First-principles data

SrLa8Zr7N16 (space group P-1) / r²SCAN / bulk modulus: 175 GPa
monoclinic Al2 Be1 C36 Si34 (space group #8) / r²SCAN / magnetic moment: 0.00 μB per atom